First-principles data

formula	symmetry	case	theory	atomic magnetic moment of ruthenium [μ_B]
Cu	Fm-3m, No. 225	solute element Ru at the (111)-oriented free surface, unreconstructed vicinal (557), A-type steps, 12.4 Å terraces, Ru substituting for a step-edge Cu atom, one per 7.6 Å of step length	RPBE on rescaled PBEsol geometries	1.2